We ran r2SCAN on Cl diffusion along the Σ7 (321)[-111] symmetric tilt grain boundary in fcc Ir (remark: this method missed its lab check) and found that its activation energy Q for diffusion parallel to [-111], incl. any defect formation is 2.29 eV, its activation energy Q for diffusion parallel to [1-45], incl. any defect formation is 2.50 eV, its activation energy difference relative to bulk diffusion, along the easiest direction is -0.90 eV and its minimum Q<sub>gb</sub> plus segregation energy, relative to lattice diffusion is -2.96 eV.